Task: estimate the PBEsol on HSE06 geometries result for Al_Sn in rutile O2Sn [P4_2/mnm, no. 136] (charge 0, spin 1/2, about C2v symmetry, nucleus: Sn with 6 O at 2.07 to 2.10 Å, 3.67 Å from the atom with the most spin, mean of 2 alike) (remark: the isotropic part lacks core polarization).
Answer: isotropic ¹¹⁹Sn hyperfine coupling constant A_iso 43.6 MHz and A_dip(¹¹⁹Sn) (A∥ = A_iso + 2A_dip) -0.30 MHz